| Crystal | Case | Method | Remark | Result |
|---|---|---|---|---|
| an extra Ar atom in amorphous WSi2 | in one cell, at the most stable site, with nearby atoms W 2.51, Si 2.82, Si 2.87 Å away | r2SCAN meta-GGA | a most stable site has a host atom moved to another place, and a lower one may have been missed; a learned potential made the glass | atoms-in-molecules (AIM) net charge on the Ar atom -0.14 e; rough estimate of the partial volume of argon 29.9 Å³; Δr_max over all host atoms (found for Si) 1.95 Å |
| LaAlO3 in non-crystalline form | one Ar atom, at one cell's bottleneck, in a ring of 1 Al, 4 La and 5 O atoms, centred 1.65 Å from the nearest atom of the undisturbed glass, closest contact Ar to O 2.60 Å, at the transition state | r²SCAN+rVV10 | a learned potential made the glass; bonds of the glass change | Bader topological charge of Ar -0.04 e; max. atomic displ. (host atoms) 2.57 Å; glass deformation energy E_def 1.94 eV; residual deformation energy of the host after guest removal 1.12 eV |